Calculated properties

| compound | space group | case | method | result | experiment |
|---|---|---|---|---|---|
| BaRh5Sb3 | Cmcm | - | r2SCAN+rVV10 | density 9.28 g/cm³; energy above competing phases -14 meV/atom; cohesive energy 5.01 eV/atom; states at Fermi level 0.49 per eV per atom | - |
| Sc7GeN5 | P4mm | non-spin-polarized | r2SCAN | density 4.33 g/cm³; cohesive energy 5.94 eV/atom; states at Fermi level 0.563 per eV per atom | - |
| Sn3Ba | P63/mmc | - | r2SCAN+rVV10 | density 6.50 g/cm³; energy above competing phases 4 meV/atom; cohesive energy 3.70 eV/atom; states at Fermi level 0.40 per eV per atom | - |
| full-Heusler TiFe2Si | - | - | PBEsol | density 7.00 g/cm³; energy above competing phases -108 meV/atom | - |
| ordered Sn0.125Ge0.875Te | R3m | - | r2SCAN+rVV10 | density 6.13 g/cm³; energy above competing phases 30 meV/atom; cohesive energy 3.31 eV/atom | - |
| W2TaTi2C5 | R-3m | - | r2SCAN | density 11.30 g/cm³; energy above competing phases 99 meV/atom; cohesive energy 7.68 eV/atom; states at Fermi level 0.37 per eV per atom | - |
| Cd2SiS4 | Fddd | - | r2SCAN | density 3.99 g/cm³; energy above competing phases 78 meV/atom; cohesive energy 3.37 eV/atom | - |
| ScTaO4 | I41md | - | r2SCAN | density 6.76 g/cm³; energy above competing phases 28 meV/atom; cohesive energy 7.34 eV/atom | - |
| VSb4S8 | I-4m2 | - | r2SCAN | density 3.82 g/cm³; energy above competing phases 99 meV/atom; cohesive energy 3.34 eV/atom; states at Fermi level 0.23 per eV per atom | - |
| CaZn3As3 | P63mc | - | r2SCAN | density 5.12 g/cm³; cohesive energy 2.71 eV/atom; states at Fermi level 0.314 per eV per atom | - |
| TlCdPt4B2 | I-42m | - | PBEsol | density 12.42 g/cm³; energy above competing phases 96 meV/atom; states at Fermi level 0.17 per eV per atom | - |
| WMgN2 | P-6m2 | - | r2SCAN | density 9.95 g/cm³; energy above competing phases 121 meV/atom; cohesive energy 5.77 eV/atom | - |
| ZnTl2B2O5 | P1 | - | r2SCAN | density 5.92 g/cm³; cohesive energy 5.09 eV/atom | - |
| Fe15InC16O48 | P-1 | - | r2SCAN+U | density 3.98 g/cm³; energy above competing phases 21 meV/atom | - |
| PbSrSiO5 | C2/c | - | r2SCAN | density 6.09 g/cm³; cohesive energy 5.29 eV/atom | - |
| LaTl2P2S7 | C2/m | - | r2SCAN+rVV10 | density 4.59 g/cm³; energy above competing phases -1 meV/atom; cohesive energy 4.06 eV/atom | - |
| Fe2Ba2SiO7 | P21 | - | r2SCAN+U | density 4.60 g/cm³; energy above competing phases 9 meV/atom | - |
| KSr7Ir4Ta4O24 | P-1 | - | r2SCAN | density 8.34 g/cm³; energy above competing phases 12 meV/atom; cohesive energy 6.16 eV/atom; states at Fermi level 0.28 per eV per atom | - |
| Th3Ni13B2 | P6/mmm | - | r2SCAN | density 10.47 g/cm³; energy above competing phases -2 meV/atom; cohesive energy 5.47 eV/atom; states at Fermi level 0.63 per eV per atom | - |
| Be3CaO4 | Pmn21 | - | r2SCAN | density 2.85 g/cm³; energy above competing phases 54 meV/atom; cohesive energy 6.07 eV/atom | - |
| CaAl2O4 | P21/c | - | r2SCAN | density 3.00 g/cm³; energy above competing phases 10 meV/atom; cohesive energy 6.26 eV/atom | density 2.98 g/cm³ (printed as relative density) |
| InCd2Au4 | I4/mmm | - | r2SCAN | density 13.94 g/cm³; cohesive energy 2.78 eV/atom; states at Fermi level 0.28 per eV per atom | - |
| ordered In0.5GaAl0.5O3 | Pbcn | - | r2SCAN | density 5.76 g/cm³; energy above competing phases 67 meV/atom; cohesive energy 5.14 eV/atom | - |
| Cd7Te6S | R3m | - | r2SCAN+rVV10 | density 5.67 g/cm³; cohesive energy 2.49 eV/atom | - |